Computed values

Q: What does ωB97X-D3(BJ) give for the transition state of the gas-phase ligand exchange Ti(CH3)Cl3 + SiH3N(CH3)2 → Ti(N(CH3)2)(CH3)Cl2 + SiH3Cl (singlet path)?
A: The Ti-Cl distance (breaking bond) is 2.63 Å, the Ti-Cl Mayer bond order (breaking bond) is 0.41, the Si-N distance (breaking bond) is 2.29 Å, the Si-N Mayer bond order (breaking bond) is 0.33, the Ti-N distance (forming bond) is 1.95 Å and the Ti-N Mayer bond order (forming bond) is 0.83.

Q: What does ωB97X-D3(BJ) give for the gas-phase protolysis Ti(CH3)Cl3 + CH3CH(CH3)OH → Ti(CH3CH(CH3)O)(CH3)Cl2 + HCl?
A: The Ti-Cl distance (reacting bond in the first reactant) is 2.17 Å, the Ti-Cl Mayer bond order (reacting bond in the first reactant) is 1.15, the Hirshfeld charge on the Ti in the first reactant is 0.45 e, the H-O distance (reacting bond in the second reactant) is 0.96 Å and the H-O Mayer bond order (reacting bond in the second reactant) is 0.98.

Task: estimate the ωB97X-D3(BJ) result for the gas-phase ligand exchange Ti(N(CH3)2)3Cp + SiH2Cl2 → Ti(N(CH3)2)2CpCl + SiH2ClN(CH3)2.
Answer: Ti-Cl distance (new bond in the first product) 2.29 Å, Ti-Cl Mayer bond order (new bond in the first product) 1.06, Hirshfeld charge on the Ti in the first product 0.39 e, Si-N distance (new bond in the second product) 1.70 Å, Si-N Mayer bond order (new bond in the second product) 1.21 and Hirshfeld charge on the Si in the second product 0.36 e

Q: What does ωB97X-D3(BJ) give for the gas-phase insertion TiCpCl3 + SiF2 → Ti(SiClF2)CpCl2?
A: The Ti-Cl distance (broken bond, in the product) is 3.82 Å, the Ti-Cl Mayer bond order (broken bond, in the product) is 0.04, the Ti-Si distance (new bond in the product) is 2.49 Å, the Ti-Si Mayer bond order (new bond in the product) is 0.89, the Si-Cl distance (new bond in the product) is 2.05 Å and the Si-Cl Mayer bond order (new bond in the product) is 1.15.